DFT results

[GAM] Ni₈Co₃ (space group C2/m), Zn-on-Co substitution (next to 4 Co and 8 Ni), with 11.1% zinc: density of states within about 0.4 eV of the Fermi level = 1.279 states/eV per atom, spin polarisation near the Fermi level = -77.54 %, net spin moment of the cell = 30.37 μB, largest spin moment on one atom = 1.923 μB
[r²SCAN] Mn₂ScYCSi₂(010) surface (space group Cm), 7.4 Å slab: work function = 3.88 eV
[LDA] TiN₃Cl₃ (space group P-1), O-on-Cl substitution (site 3 of 3), with 8.33% oxygen: net spin moment of the cell = 1 μB, largest spin moment on one atom = 0.391 μB
[r²SCAN] Al₂In₃PAs₄ (space group Imm2): hole mass (harmonic mean over directions) = 0.174 m_e
[r2SCAN+rVV10] ZnNi₄Mg (space group F-43m), neutral B interstitial, pure-element reservoirs, 24-atom supercell: formation energy = 0.81 eV
[BEEF-vdW] AlPdLu(10-10) surface (space group P-62m), 18.6 Å slab: work function = 3.54 eV
[LDA] Sn₂Mg (space group R32), neutral Sn on the Mg site, 24-atom simulation cell (remark: doubtful): density of states within about 0.4 eV of the Fermi level = 0.414 states/eV per atom
[HSE] PdZrSc₂(110) surface (space group P4/mmm), 7.0 Å slab: computed band gap = 0.00 eV
[PET-OMat-S (machine-learned potential)] InAg₂La₅ (space group I4/mcm), neutral Ag on the La site (14-fold site), pure-element reservoirs, 32-atom supercell: formation energy = 0.05 eV
[HSE12s] ZrHf₅C₃N₃ (space group P3m1): density of states within about 0.4 eV of the Fermi level = 0.186 states/eV per atom
[r²SCAN] SnZn₄La₂Ge₃ (space group C222), Al-on-Ge substitution (4-fold site), 1 out of 9: density of states within about 0.4 eV of the Fermi level = 0.384 states/eV per atom
[rVV10] Bi2Sb2S3Se3 (space group Pmc21), sheet, 2 layers (remark: doubtful): ionization energy = 5.59 eV